With DFT (r2SCAN), we obtain for the O2 interstitial in amorphous In-Ga oxide with a cation ratio of In:Ga = 3:1 (at a site beside a void where it rests at charge 0 as a triplet O2 molecule, with O bonded to In at 2.64 Å, and O bonded to In at 2.51 Å, In at 2.51 Å, Fermi level at the conduction band minimum, against O2 gas) (remark: a learned potential made the glass; not checked against measurements, and a related check on crystals missed; without dispersion; one site in one model) a ΔEf (charge 0) of 1.18 eV. Calculations on SiClN(C(CH3)(NCH3))(CH3)* on NiSi(111) (Ni/Si termination) with RPBE//rev-vdW-DF2 (remark: the same calculation in rev-vdW-DF2 missed its lab check; some starts fell apart, so it may be short-lived) yield an E_f vs. CH4(g), NH3(g), SiH4(g), HCl(g) and H2(g) of 4.18 eV. With PBEsol on r2SCAN geometries, we obtain for a neutral missing titanium atom (VTi) in TiN (No. 225) (remark: not checked against measurements) an E_f (bulk Ti reference) of 3.63 eV. Calculations on CHC(ads) on Ti5Si3(0001) with Si/Ti termination with r2SCAN+rVV10//rev-vdW-DF2 (remark: the same calculation in rev-vdW-DF2 missed its lab check; run without spin, with rev-vdW-DF2's change with spin added; the program warned about an electronic state) yield a ΔE_form (ref. CH4(g) and H2(g)) of 1.06 eV. Calculations on Ru(10-15) with adsorbed CH3C(O)2CHC(CH3)O with rev-vdW-DF2 (remark: this method missed its lab check) yield a reaction energy to form it from the gases CH4, H2O and H2 of 3.04 eV. With DFT (r2SCAN), we obtain for interstitial hydrogen near the interfaces of Si3N4 with the two polar faces of Al0.25Ga0.75N (5.4 Å into the amorphous Si3N4 from interface 2, the N face, (000-1), of Al0.25Ga0.75N against Si3N4, bonded to 1 N at charge +1, bonded to 1 Si at charge -1, Fermi level at the VBM of Al0.25Ga0.75N, against H2 molecules) (remark: one site in one model; not converged with the cell's size; not checked against measurements) a ΔEf, charge state -1 of 2.80 eV. With r2SCAN+rVV10//rev-vdW-DF2, we obtain for Mo(111) with adsorbed CH3C(CH3)N (remark: the same calculation in rev-vdW-DF2 missed its lab check) a reaction energy to form it from the gases CH4, NH3 and H2 of 1.44 eV. Calculations on the N2 interstitial in amorphous In-Zn oxide with a cation ratio of In:Zn = 1:5 (adjacent to a void, where the 0 charge state is an intact N2 molecule with one N coordinated to no cation and the other to Zn at 2.21 Å, EF at the conduction band edge, with respect to gaseous N2) with HSE06 (relaxed in HSE06) (remark: a learned potential made the glass; not checked against measurements; without dispersion; one site in one model) yield a ΔEf (charge 0) of 1.69 eV. With HSE06 (relaxed in HSE06), we obtain for one F atom replacing one O atom in amorphous In-Ga-Zn oxide (In:Ga:Zn atomic ratio 3:2:1) (on a threefold O site with Ga (1.86, 1.95 Å) and In (2.15 Å) neighbors in the defect-free host, Fermi energy at the conduction band edge, with respect to ½F2 and ½O2) (remark: a learned potential made the glass; not checked against measurements; one site in one model; includes a lasting rearrangement of the glass) a ΔEf (charge +1) of -0.97 eV. With rev-vdW-DF2, we obtain for W((CH3)3CN)2 adsorbed on Si-terminated tetragonal WSi2(112) (remark: this method missed its lab check) a reaction energy to form it from solid tungsten and gaseous CH4, NH3 and H2 of 4.09 eV. Calculations on Ni(CH2CHCH2)(CH2CCH2) on the Si-terminated (111) surface of NiSi2 with optB88-vdW//rev-vdW-DF2 (remark: the same calculation in rev-vdW-DF2 missed its lab check) yield a formation energy (reference species: Ni(s), CH4(g), H2(g)) of 4.81 eV. With rev-vdW-DF2, we obtain for the Al(CH3CH(CH2)CH3)3Cl surface species on the (Al,Ir)-terminated IrAl(110) facet (remark: this method missed its lab check; a bond is so stretched that an adsorbate may be little more than its pieces) a reaction energy to form it from solid aluminum and gaseous CH4, HCl and H2 of 5.19 eV. Calculations on the N_O defect in a-In-Zn-O (In/Zn = 1/2) (original O coordination: 2 Zn at 2.00 and 2.09 Å, 2 In at 2.08 and 2.09 Å, electron chemical potential at the CBM, referred to half a molecule each of N2 and O2) with HISS (remark: a learned potential made the glass; not checked against measurements, and a related check on crystals missed; one site in one model; may include the glass's own relaxation) yield a ΔEf (charge +1) of 5.31 eV and a ΔEf (charge -1) of 3.80 eV. With hybrid DFT (HSE06), we obtain for the F_O defect in a-In-Ga-O (In/Ga = 1/5) (averaged over sites, Fermi level at EC, chemical potentials from ½F2 and ½O2) (remark: a learned potential made the glass; not checked against measurements; some of its traps are shallow in r2SCAN, and may ionise in a larger cell) a ΔEf (charge -1) of 0.67 eV. Calculations on CH3CH(CH3)NC(CH3)NC(CH)CH3(ads) on CoSi(100) with Co/Si termination with RPBE//rev-vdW-DF2 (remark: the same calculation in rev-vdW-DF2 missed its lab check) yield a reaction energy to form it from the gases CH4, NH3 and H2 of 10.08 eV. Calculations on CHNH adsorbed on Si-terminated TaSi2(10-12) with RPBE//rev-vdW-DF2 (remark: the same calculation in rev-vdW-DF2 missed its lab check) yield a reaction energy to form it from the gases CH4, NH3 and H2 of 1.72 eV. Calculations on W(110) with adsorbed SiCl2CH3 with rev-vdW-DF2 (remark: this method missed its lab check) yield an energy of formation from CH4(g), SiH4(g), HCl(g) and H2(g) of -3.46 eV. Calculations on H interstitial near the Si2N2O–Si(001) interface (4.5 Å into the amorphous Si2N2O from interface 2, bonded to 1 N at charge +1, bonded to 2 Si at charge -1, Fermi level at the VBM of Si, against H2 molecules) with DFT (r2SCAN) (remark: one site in one model; its depth differs with its charge; not checked against measurements) yield a ΔEf, charge state +1 of -1.04 eV. With hybrid DFT (HSE06), we obtain for O interstitial in amorphous In-Zn-O (In:Zn = 2:1) (mean over 4 sites with 2 In + 2 Zn around the defect's anion, Fermi level at the conduction band minimum, against ½O2) (remark: a learned potential made the glass; not checked against measurements, and a related check on crystals missed) a ΔEf (charge -2) of -0.38 eV. Calculations on V_O defect in the interface region of a-HfO2 on a-InGa3Zn2O8 (0.7 Å from interface 1 in a-InGa3Zn2O8, coordinated by 1 Ga, 1 Hf and 1 Zn, EF at the a-InGa3Zn2O8 VBM, chemical potential referenced to O2 molecules) with HISS (remark: one site in one model; a nearby site is lower; a lower state of another sort isn't counted; not converged with the cell's size; a lower structure may be missing; not checked against measurements) yield a ΔEf, charge state +2 of -3.81 eV. Calculations on H interstitial in amorphous In-Ga-Zn-O (In:Ga:Zn = 2:1:1) (averaged over sites, Fermi level at EC, chemical potential from ½H2) with HSE06 (relaxed in HSE06) (remark: a learned potential made the glass; not checked against measurements; some of its traps are shallow in r2SCAN, and may ionise in a larger cell) yield a ΔEf (charge -1) of 0.72 eV. Calculations on Sc(Me-amd)2 adsorbed on Al/Sc-terminated Al3Sc(111) (Me-amd: N,N'-dimethylacetamidinate) with optB88-vdW//rev-vdW-DF2 (remark: the same calculation in rev-vdW-DF2 missed its lab check) yield a reaction energy to form it from solid scandium and gaseous CH4, NH3 and H2 of 3.89 eV. Calculations on Co(0001) with adsorbed CHCN with optB88-vdW//rev-vdW-DF2 (remark: the same calculation in rev-vdW-DF2 missed its lab check) yield a reaction energy to form it from the gases CH4, NH3 and H2 of 3.32 eV. With DFT (r2SCAN), we obtain for one added water molecule (whole or as two hydroxyls) in amorphous InGaZnO4 (at a site beside a void where it rests at charge 0 as two hydroxyls, with O bonded to In at 2.15 Å, In at 2.25 Å, Ga at 2.27 Å, and O bonded to Zn at 2.05 Å, Zn at 2.12 Å, In at 2.38 Å, Fermi level at the conduction band minimum, against water vapour) (remark: a learned potential made the glass; not checked against measurements, and a related check on crystals missed; without dispersion; one site in one model) a ΔEf (charge 0) of -0.60 eV.